DFT results

compound	symmetry	system	method	remark	quadrupole coupling eQVzz/h of ²⁷Al [MHz]	net spin on the atom (in its Voronoi cell) [electrons]
corundum (Al₂O₃)	-	Hᵢ-N_{O}, charge -1, spin 1/2, about C1 symmetry, nucleus: Al with 6 O at 1.88 to 1.97 Å and 1 H at 1.93 Å, 1.93 Å from the atom with the most spin	r2SCAN on HSE06 geometries	this charge is never the stable one	0.76	0.003
wurtzite AlN	P63mc	Si on Al's site, charge 0, spin 1/2, about Cs symmetry, nucleus: Al with 4 N at 1.88 to 1.95 Å, 2.85 Å from the atom with the most spin, mean of 2 alike	PBEsol on HSE06 geometries	this charge is never the stable one	-2.91	0.084